DFT results

Re<sub>5</sub>Fe in Cmmm, #65 was studied in DFT (r2SCAN), where its mass density equals 19.20 g/cm^3, its average nearest-neighbor distance equals 2.697 Å, its cell parameter along the c axis equals 3.865 Å and its Re-site bond length averaged over the 12 nearest neighbours equals 2.722 Å.